Calculated properties

SnInTlZnP4 (I-4, #82) was studied in HSE06, where its volume equals 24.6 Å³/atom.
Within PBEsol, NiAlAs (F-43m) is found to have a volume of 14.8 Å³/atom.
Within HSE06, Sr6Se3TeS2 (C2/m, #12) is found to have a volume of 30.8 Å³/atom.
CuPtSr2As2 (P-6m2, #187) was studied in PBEsol, where its volume equals 22.5 Å³/atom.